Q: What does DFT (PBEsol) give for Ba₂La₂Cu₂S₄TeSe in No. 38 (remark: doubtful: the cell and its end members may not have kept one structure)?
A: The energy relative to the composition-weighted average of BaLaCuS₂Se and BaLaCuS₂Te in their Cmcm forms is 5.369 meV per atom.